Simulation summary

formula & symmetry & method & remark & result \\
\hline
CaHSCl & No. 186 & PBEsol & without LO-TO splitting & highest Γ-point phonon frequency 2629 1/cm \\
sodium hexachlorozirconate(IV) & No. 87 & PBE0 & - & computed energy band gap 5.62 eV \\